{"formula": "amorphous In-Zn mixed oxide with a molar In-to-Zn ratio of 1:3", "case": "Zn atom (bonded to 4 O; 3.94 Å from the defect) at an O vacancy (charge 0; the missing O was bonded to 3 In and 1 Zn; nearest metals In at 2.0 Å, In at 2.0 Å, In at 2.7 Å, Zn at 2.7 Å and Zn at 2.9 Å)", "xc": "LAK on r²SCAN geometries", "remark": "such values missed their lab check; a learned potential made the glass; it may ionize in a larger cell", "⁶⁷Zn C_Q [MHz]": -11.8}
{"formula": "a-InGaZnO4", "case": "Zn atom (bonded to 4 O; 3.95 Å from the defect) at an O vacancy (charge +2; the missing O was bonded to 2 In, 1 Ga and 1 Zn; nearest metals In at 2.3 Å, Zn at 2.4 Å, In at 2.5 Å, Ga at 2.8 Å and Zn at 3.3 Å)", "xc": "LAK on r²SCAN geometries", "remark": "such values missed their lab check; a learned potential made the glass", "⁶⁷Zn C_Q [MHz]": 29.8}
{"formula": "amorphous Ga-Zn oxide (Ga:Zn = 1:5)", "case": "Zn atom (bonded to 4 O; 3.57 Å from the defect) at interstitial H (charge -1; as H on metal; nearest metals Zn at 1.7 Å, Zn at 2.0 Å, Zn at 2.2 Å, Zn at 3.0 Å and Ga at 3.2 Å)", "xc": "HSE06 on r²SCAN geometries", "remark": "such values missed their lab check; a learned potential made the glass; usually not the lowest form at this charge; the sign means little, as η is near 1", "⁶⁷Zn C_Q [MHz]": -14.1}
{"formula": "a-InGaZnO (In:Ga:Zn = 1:1:4)", "case": "Zn atom (bonded to 4 O at 1.89 to 2.02 Å), quenched, defect-free, sample ID 4", "xc": "r²SCAN", "remark": "such values missed their lab check; a learned potential made the glass", "⁶⁷Zn C_Q [MHz]": -13.2, "η (EFG)": 0.15}
{"formula": "amorphous In-Zn mixed oxide with a molar In-to-Zn ratio of 1:1", "case": "Zn atom (bonded to 4 O; 3.21 Å from the defect) at interstitial H (charge -1; as a hydroxyl; nearest metals In at 2.3 Å, In at 2.7 Å, Zn at 2.8 Å, In at 2.8 Å and Zn at 3.0 Å)", "xc": "LAK on r²SCAN geometries", "remark": "such values missed their lab check; a learned potential made the glass; it may ionize in a larger cell; metals trap two of the electrons, and in HSE06 such forms are almost never as stable as charge +1; includes a lasting rearrangement of the glass", "⁶⁷Zn C_Q [MHz]": 13.9}
{"formula": "a-InGaZnO (In:Ga:Zn = 1:3:6)", "case": "Zn atom (with a share of the trapped electrons; neighbours O at 1.98, 2.04 and 2.08 Å; nearest metal Zn at 2.71 Å; 1.64 Å from the defect) at an O vacancy (charge 0; the missing O was bonded to 1 In and 2 Zn; nearest metals Zn at 1.6 Å, Zn at 1.7 Å, In at 1.9 Å, Zn at 3.0 Å and Zn at 3.0 Å)", "xc": "LAK on r²SCAN geometries", "remark": "such values missed their lab check; a learned potential made the glass", "⁶⁷Zn C_Q [MHz]": 13.2, "η (EFG)": 0.74}
{"formula": "a-InGaZnO (In:Ga:Zn = 1:1:2)", "case": "Zn atom (bonded to 5 O at 1.95 to 2.44 Å), quenched, defect-free, sample ID 1", "xc": "r²SCAN with semicore states", "remark": "such values missed their lab check; a learned potential made the glass", "⁶⁷Zn C_Q [MHz]": -20.8}
{"formula": "amorphous In-Ga-Zn oxide (In:Ga:Zn = 4:2:3)", "case": "Zn atom (bonded to 4 O at 1.92 to 2.07 Å), defect-free, quenched sample 5", "xc": "r²SCAN with semicore states", "remark": "such values missed their lab check; a learned potential made the glass", "⁶⁷Zn C_Q [MHz]": -25.1}